Computed values

DFT-r2SCAN gives Au at the Σ7 (321)[-111] symmetric tilt grain boundary in bcc Mo (substituting on the most open Mo site, one solute atom per 0.93 nm²) (remark: this method missed its lab check) an E_seg relative to a substitutional site in bulk Mo (negative if bound) of -0.90 eV.